Calculated properties

Crystal	Case	Theory	Closest C···Mo contact, C of the molecule to Mo of the surface [Å]	Closest-contact distance r_min from adsorbate Mo to surface Mo [Å]	Precursor Mo height relative to the top of the undisturbed layer (highest heavy atom) [Å]	Adsorbate net charge from Bader analysis [e]
bare Mo(110)	Mo(C6H6)2 adsorbed on a full inhibitor layer of (dimethylamino)trimethylsilane (bound by SiMe3(NMe2) → SiC5H14N* + ½ H2; 2.0 per nm²), less one molecule per cell,, 1.54 nm² cell	r²SCAN+rVV10	2.21	2.58	-2.7	-1.19